Relaxed structures from a DFT study of Ta on Zr's site next to interstitial H in ZrO2 (P21/c)

They can include metastable forms and reference structures, such as a clean host or a free molecule. Learned potentials proposed many of the starting structures, and made any amorphous part.

A periodic cell (HO96TaZr47, charge +2), relaxed in r2SCAN:
145
Lattice="-4.2817 -10.4501 -5.2588 4.2817 -10.4501 5.2588 -11.1779 5.2251 5.2588" pbc="T T T"
Zr -3.345 -10.217 -3.737
O -4.961 -9.114 -2.745
O -4.499 -11.807 -2.556
O -4.475 -6.575 -2.517
O -2.685 -14.808 -1.812
O -7.77 -9.666 -1.793
O -2.645 -9.581 -1.813
O -2.636 -4.347 -1.806
Zr -5.968 -10.567 -1.552
Zr -6.043 -5.441 -1.524
Zr -3.802 -13.265 -1.096
Zr -8.957 -8.065 -1.099
Zr -3.788 -8.026 -1.093
O -7.164 -12.342 -0.982
O -2.09 -17.42 -0.818
O -2.098 -12.177 -0.812
O -12.409 -6.952 -0.806
O -7.22 -6.99 -0.838
O -2.075 -6.952 -0.81
O -0.223 -19.642 -0.113
O -5.41 -14.395 -0.14
O -0.26 -14.404 -0.117
O -10.544 -9.192 -0.115
O -5.371 -9.158 -0.12
O -0.245 -9.168 -0.115
O -10.54 -3.963 -0.115
O -5.333 -3.946 -0.092
O -0.29 -3.897 -0.096
O -4.965 -11.698 0.098
O -10.062 -6.51 0.111
O -4.908 -6.477 0.12
O -3.087 -13.917 0.823
O -8.215 -8.71 0.808
O -3.059 -8.695 0.827
O -13.366 -3.472 0.812
O -8.212 -3.491 0.82
O -2.968 -3.444 0.847
Zr -1.333 -18.06 1.091
Zr -1.337 -12.841 1.109
Zr -11.64 -7.623 1.104
Zr -6.487 -7.61 1.102
Zr -1.325 -7.611 1.105
Zr -11.633 -2.383 1.099
Zr -6.498 -2.388 1.099
Ta -1.333 -2.362 1.079
Zr -6.475 -12.881 1.155
Zr -4.239 -15.467 1.527
Zr 0.899 -15.457 1.525
Zr -9.405 -10.231 1.52
Zr -4.243 -10.222 1.531
Zr 0.896 -10.231 1.528
Zr -9.415 -5.009 1.526
Zr -4.241 -5.001 1.541
Zr 0.885 -4.985 1.52
Zr -4.26 0.209 1.515
O -7.655 -11.323 1.738
O -2.511 -16.542 1.806
O -2.519 -11.315 1.814
O -12.828 -6.099 1.814
O -7.684 -6.109 1.811
O -2.528 -6.086 1.819
O -7.667 -0.862 1.807
O -2.463 -0.936 1.755
O -5.822 -14.337 2.514
O -0.679 -14.329 2.521
O -10.994 -9.109 2.515
O -5.825 -9.101 2.508
O -0.67 -9.094 2.522
O -10.989 -3.877 2.512
O -5.856 -3.895 2.528
O -0.745 -3.778 2.453
O -5.798 1.333 2.516
O -5.346 -17.027 2.749
O -10.517 -11.786 2.739
O -5.346 -11.803 2.744
O -10.508 -6.572 2.745
O -5.34 -6.555 2.744
O -0.209 -6.544 2.749
O -5.351 -1.366 2.743
O -10.498 -1.34 2.742
O -0.19 -11.797 2.752
O -8.649 -14.795 3.442
O -8.656 -9.586 3.426
O -3.5 -4.301 3.442
O -8.657 0.876 3.448
O -3.496 -14.814 3.453
O -3.504 -9.577 3.451
O 1.643 -9.593 3.464
O -8.672 -4.361 3.45
Zr -6.924 -15.904 3.74
Zr -12.09 -10.662 3.729
Zr -6.92 -10.663 3.721
Zr -1.774 -10.664 3.734
Zr -6.96 -5.479 3.732
Zr -1.79 -5.467 3.741
Zr -12.07 -5.436 3.736
Zr -12.078 -0.204 3.725
Zr -6.934 -0.214 3.73
H -2.505 -2.66 3.807
Zr -9.835 -13.271 4.148
Zr 0.468 -13.276 4.149
Zr -4.678 -13.286 4.165
Zr -9.853 -8.069 4.153
Zr -4.696 -8.057 4.161
Zr 0.461 -8.055 4.161
Zr -4.854 -2.878 4.16
Zr -9.843 -2.827 4.151
Zr -9.836 2.391 4.152
O -8.101 -12.185 4.422
O -2.941 -12.198 4.443
O -8.124 -6.983 4.447
O -2.965 -6.952 4.45
O -8.099 -1.749 4.441
O 2.238 -12.222 4.493
O -6.269 -9.189 5.14
O -1.109 -9.184 5.154
O -6.314 -3.982 5.157
O -10.942 -11.714 5.366
O -5.776 -11.719 5.369
O -0.611 -11.717 5.38
O -10.946 -6.489 5.375
O -5.795 -6.502 5.384
O -0.631 -6.496 5.378
O -5.774 -1.288 5.365
O -10.936 -1.233 5.368
O -10.993 3.924 5.426
O -9.099 -8.718 6.071
O -3.937 -8.707 6.077
O 1.224 -8.731 6.091
O -9.109 -3.472 6.091
O -3.955 -3.474 6.053
O -9.1 1.739 6.07
Zr -7.37 -7.622 6.369
Zr -2.207 -7.621 6.372
Zr -7.391 -2.383 6.381
Zr -5.125 -10.232 6.778
Zr -5.119 -5.01 6.798
O -8.547 -11.32 7.076
O -8.557 -6.107 7.089
O -3.391 -6.099 7.077
O -8.567 -0.854 7.069
O -6.699 -9.103 7.778
O -6.706 -3.877 7.78
O -6.223 -6.56 8.028
Zr -7.796 -5.422 8.987

A periodic cell (HO96TaZr47), relaxed in r2SCAN:
145
Lattice="-4.2817 -10.4501 -5.2588 4.2817 -10.4501 5.2588 -11.1779 5.2251 5.2588" pbc="T T T"
Zr -3.375 -10.226 -3.751
O -4.971 -9.119 -2.775
O -4.498 -11.763 -2.548
O -4.487 -6.587 -2.52
O -2.648 -14.804 -1.811
O -7.775 -9.554 -1.816
O -2.639 -9.582 -1.822
O -2.684 -4.445 -1.803
Zr -6.07 -10.686 -1.519
Zr -6.054 -5.454 -1.528
Zr -3.833 -13.272 -1.125
Zr -8.973 -8.057 -1.099
Zr -3.817 -8.066 -1.108
O -2.09 -17.431 -0.825
O -2.092 -12.19 -0.828
O -12.374 -6.979 -0.823
O -7.246 -6.952 -0.804
O -2.076 -6.99 -0.822
O -7.273 -12.163 -0.747
O -0.174 -19.624 -0.177
O -5.397 -14.406 -0.127
O -0.243 -14.406 -0.124
O -10.541 -9.184 -0.113
O -5.39 -9.183 -0.118
O -0.245 -9.187 -0.114
O -10.542 -3.957 -0.116
O -5.396 -3.964 -0.124
O -0.229 -3.967 -0.123
O -4.916 -11.723 0.109
O -10.06 -6.492 0.121
O -4.91 -6.496 0.119
O -3.072 -13.933 0.802
O -8.211 -8.721 0.816
O -3.06 -8.717 0.817
O -13.37 -3.469 0.824
O -8.209 -3.499 0.811
O -3.054 -3.481 0.763
Zr -1.361 -2.316 1.039
Zr -1.34 -18.075 1.099
Zr -6.501 -12.843 1.117
Zr -1.345 -12.846 1.093
Zr -11.642 -7.621 1.101
Zr -6.486 -7.615 1.108
Zr -1.334 -7.62 1.103
Zr -11.636 -2.392 1.104
Zr -6.486 -2.393 1.104
Zr -4.249 -15.451 1.519
Zr 0.9 -15.474 1.517
Zr -9.405 -10.231 1.53
Zr -4.252 -10.23 1.526
Zr 0.903 -10.243 1.525
Zr -9.403 -5.006 1.532
Zr -4.245 -4.989 1.514
Zr 0.884 -4.988 1.52
Zr -4.266 0.215 1.546
O -2.521 -16.554 1.805
O -7.684 -11.331 1.841
O -2.516 -11.321 1.812
O -12.824 -6.093 1.805
O -7.684 -6.115 1.836
O -2.523 -6.093 1.803
O -7.682 -0.882 1.812
O -2.668 -1.021 1.95
O -5.824 -14.337 2.512
O -0.682 -14.332 2.502
O -10.982 -9.112 2.514
O -5.824 -9.104 2.516
O -0.626 -9.106 2.529
O -10.98 -3.884 2.516
O -5.829 -3.882 2.512
O -0.685 -3.835 2.483
O -5.833 1.341 2.517
O -5.349 -17.02 2.742
O -10.508 -11.801 2.744
O -5.344 -11.794 2.746
O -0.189 -11.796 2.744
O -0.205 -6.56 2.75
O -10.504 -6.574 2.751
O -5.348 -6.563 2.757
O -10.504 -1.346 2.75
O -5.377 -1.346 2.759
O -8.644 -14.794 3.442
O -3.494 -14.797 3.433
O -3.493 -9.567 3.442
O -3.492 -4.321 3.423
O -8.655 0.866 3.441
O -8.653 -9.566 3.458
O 1.704 -9.612 3.5
O -8.653 -4.346 3.451
Zr -6.923 -15.902 3.733
Zr -12.089 -10.669 3.725
Zr -6.919 -10.665 3.744
Zr -1.769 -10.675 3.737
Zr -12.083 -5.444 3.728
Zr -6.927 -5.447 3.744
Zr -1.778 -5.432 3.721
Zr -12.084 -0.223 3.737
Zr -6.938 -0.226 3.742
Zr -9.825 -13.278 4.138
Zr 0.466 -13.314 4.116
Zr -4.685 -13.287 4.155
O 2.331 -12.391 4.208
Zr -9.843 -8.056 4.163
Zr -4.69 -8.055 4.163
Zr 0.454 -8.045 4.175
Zr -9.848 -2.832 4.161
Zr -4.694 -2.829 4.168
Zr -9.844 2.393 4.151
O -2.953 -12.188 4.444
O -2.964 -6.943 4.448
O -8.097 -12.181 4.45
O -8.131 -6.939 4.487
O -8.12 -1.745 4.455
O -1.122 -9.184 5.142
O -6.27 -9.174 5.151
O -6.271 -3.956 5.154
O -10.862 3.947 5.332
O -10.947 -11.721 5.368
O -5.772 -11.717 5.376
O -0.61 -11.726 5.367
H 2.594 -10.652 5.423
O -10.942 -6.489 5.379
O -5.795 -6.499 5.403
O -0.626 -6.499 5.37
O -10.944 -1.272 5.38
O -5.795 -1.27 5.388
O -9.112 -8.69 6.107
O -3.933 -8.716 6.071
O 1.198 -8.709 6.089
O -9.108 -3.483 6.095
O -3.946 -3.503 6.084
O -9.086 1.738 6.075
Zr -7.383 -7.6 6.403
Zr -2.213 -7.614 6.365
Zr -7.374 -2.399 6.378
Zr -5.125 -10.229 6.786
Zr -5.15 -5.01 6.809
O -8.533 -11.311 7.056
O -8.535 -6.053 7.136
O -3.413 -6.114 7.085
O -8.556 -0.869 7.073
O -6.699 -9.098 7.773
O -6.746 -3.911 7.802
O -6.267 -6.535 8.06
Ta -7.862 -5.455 9.088

A periodic cell (HO96TaZr47, charge -1, net moment 1 μB), relaxed in r2SCAN:
145
Lattice="-4.2817 -10.4501 -5.2588 4.2817 -10.4501 5.2588 -11.1779 5.2251 5.2588" pbc="T T T"
Zr -3.386 -10.228 -3.758
O -4.976 -9.12 -2.757
O -4.502 -11.754 -2.553
O -4.485 -6.592 -2.522
O -2.644 -14.79 -1.817
O -7.779 -9.551 -1.809
O -2.638 -9.582 -1.826
O -2.692 -4.47 -1.795
Zr -6.073 -10.686 -1.518
Zr -6.052 -5.452 -1.53
Zr -3.837 -13.269 -1.132
Zr -8.975 -8.056 -1.097
Zr -3.818 -8.07 -1.107
O -2.094 -17.404 -0.809
O -2.093 -12.183 -0.827
O -12.361 -6.99 -0.832
O -7.246 -6.952 -0.802
O -2.072 -7.001 -0.826
O -7.275 -12.16 -0.74
O -0.198 -19.568 -0.133
O -5.399 -14.397 -0.131
O -0.244 -14.398 -0.125
O -10.539 -9.187 -0.112
O -5.395 -9.183 -0.111
O -0.24 -9.187 -0.112
O -10.539 -3.959 -0.118
O -5.405 -3.969 -0.12
O -0.224 -3.975 -0.126
O -4.916 -11.72 0.107
O -10.058 -6.493 0.125
O -4.906 -6.499 0.115
H -1.63 -0.251 0.207
O -3.072 -13.933 0.797
O -8.213 -8.717 0.824
O -3.064 -8.719 0.818
O -13.354 -3.487 0.817
O -8.212 -3.496 0.813
O -3.064 -3.483 0.776
Zr -1.377 -2.285 1.008
Zr -1.333 -18.076 1.098
Zr -6.503 -12.843 1.117
Zr -1.341 -12.843 1.094
Zr -11.647 -7.619 1.1
Zr -6.484 -7.616 1.106
Zr -1.33 -7.623 1.104
Zr -11.637 -2.395 1.1
Zr -6.483 -2.395 1.103
Zr -4.246 -15.451 1.515
Zr 0.902 -15.471 1.518
Zr -9.409 -10.229 1.536
Zr -4.253 -10.231 1.53
Zr -9.403 -5.006 1.531
Zr -4.245 -4.99 1.514
Zr 0.879 -4.983 1.52
Zr -4.267 0.218 1.545
Zr 0.919 -10.235 1.553
O -2.524 -16.548 1.812
O -7.684 -11.325 1.843
O -2.523 -11.327 1.814
O -12.824 -6.095 1.806
O -7.683 -6.113 1.834
O -2.523 -6.093 1.799
O -7.681 -0.882 1.808
O -2.692 -1.029 1.973
O -5.82 -14.336 2.511
O -0.683 -14.336 2.498
O -10.979 -9.104 2.514
O -5.827 -9.104 2.519
O -0.659 -9.111 2.519
O -10.978 -3.886 2.516
O -5.829 -3.885 2.513
O -0.683 -3.835 2.485
O -5.834 1.342 2.519
O -5.343 -17.022 2.745
O -5.347 -11.795 2.747
O -0.192 -11.801 2.743
O -5.348 -6.567 2.748
O -0.205 -6.565 2.745
O -10.5 -1.351 2.748
O -10.509 -11.795 2.751
O -10.503 -6.569 2.756
O -5.383 -1.349 2.763
O -8.642 -14.802 3.441
O -3.494 -14.796 3.437
O -3.499 -9.576 3.446
O -8.65 -4.347 3.447
O -3.495 -4.33 3.43
O -8.654 0.861 3.436
O -8.656 -9.567 3.467
O 1.677 -9.584 3.489
Zr -6.923 -15.903 3.727
Zr -12.092 -10.668 3.731
Zr -6.924 -10.668 3.746
Zr -1.762 -10.675 3.738
Zr -12.081 -5.442 3.731
Zr -6.923 -5.446 3.742
Zr -1.768 -5.432 3.719
Zr -12.083 -0.227 3.737
Zr -6.937 -0.226 3.742
Zr -9.836 -13.293 4.142
Zr 0.479 -13.315 4.122
Zr -9.848 2.392 4.142
Zr -4.684 -13.288 4.155
O 2.311 -12.423 4.234
Zr -4.688 -8.055 4.161
Zr 0.467 -8.072 4.165
Zr -9.844 -8.05 4.168
Zr -9.845 -2.835 4.163
Zr -4.69 -2.832 4.169
O -8.099 -12.188 4.446
O -2.955 -12.19 4.443
O -2.96 -6.951 4.437
O -8.128 -6.939 4.484
O -8.118 -1.743 4.453
O -1.134 -9.183 5.147
O -6.267 -3.955 5.149
O -6.27 -9.176 5.151
O -10.816 3.93 5.329
O -10.938 -11.706 5.37
O -5.773 -11.718 5.375
O -0.619 -11.726 5.372
O -10.938 -6.487 5.385
O -5.786 -6.497 5.379
O -0.635 -6.484 5.374
O -10.94 -1.276 5.378
O -5.792 -1.269 5.393
O -9.115 -8.681 6.117
O -3.937 -8.71 6.074
O 1.198 -8.71 6.096
O -9.096 -3.488 6.083
O -3.943 -3.498 6.085
O -9.075 1.727 6.068
Zr -7.372 -7.597 6.402
Zr -2.207 -7.611 6.36
Zr -7.37 -2.393 6.382
Zr -5.124 -10.23 6.785
Zr -5.154 -5.014 6.809
O -8.53 -11.314 7.051
O -3.396 -6.102 7.071
O -8.504 -6.042 7.138
O -8.559 -0.872 7.079
O -6.706 -9.112 7.772
O -6.738 -3.892 7.794
O -6.206 -6.567 8.006
Ta -7.808 -5.455 9.081
